HfZrN₂ (110) surface (P4/mmm, #123), thickness t = 9.1 Å by GGA-PBE => surface energy 1.46 J/m²
orthorhombic Ti₃Sn (001) surface, thickness t = 9.5 Å by PW91 (remark: doubtful: it includes the strain energy of another functional's geometry) => surface energy 1.60 J/m²
stishovite (silica), (001) surface, thickness t = 9.4 Å by GGA-PBE (remark: doubtful: it includes the strain energy of another functional's geometry) => surface energy 2.51 J/m²; vs measured: SiO2 (phase not stated): mean surface energy = 0.307 J/m² (silica)
BaHfZn₂ (110) surface (P4/mmm, #123), thickness t = 7.5 Å by PET-MAD-S 1.6 (machine-learned potential) => surface energy 0.74 J/m²
WC-type molybdenum mononitride (112̄0) surface, thickness t = 7.1 Å by LDA (remark: doubtful: it includes the strain energy of another functional's geometry) => surface energy 2.52 J/m²
RuNiGe₂ (100) surface (P2₁, #4), thickness t = 14.1 Å by GGA-PBEsol => surface energy 1.72 J/m²
PbSi₉ (112̄0) surface (R3m, #160), thickness t = 5.9 Å by GGA-PBE => surface energy 0.96 J/m²
Ti₂NbN₃ (001) surface (Immm, #71), thickness t = 9.2 Å by MACE-MPA-0 (machine-learned potential) => surface energy 2.28 J/m²
zirconium carbosulfide MAX phase (112̄0) surface (P6₃/mmc, #194), thickness t = 6.8 Å by revPBE (remark: doubtful: it includes the strain energy of another functional's geometry) => surface energy 2.14 J/m²
RhCuAl₂ (110) surface (P4/mmm, #123), thickness t = 8.4 Å by LDA (remark: doubtful: it includes the strain energy of another functional's geometry) => surface energy 1.72 J/m²
InAlN₂ (101̄0) surface (R3̄m, #166), thickness t = 5.4 Å by GGA-PBEsol (remark: doubtful: it includes the strain energy of another functional's geometry) => surface energy 1.92 J/m²
Ta₃Nb₂ (001) surface (C2/m, #12), thickness t = 15.4 Å by GGA-PBEsol (remark: doubtful: it includes the strain energy of another functional's geometry) => surface energy 2.74 J/m²